DFT results

We ran a learned potential (on structures that it relaxed and DFT didn't) on franklinite (zinc ferrite) (ion: H, by: interstitial, directions: 1) and found that its hydrogen interstitial migration energy along the most favorable pathway (machine-learning potential) is 0.435 eV.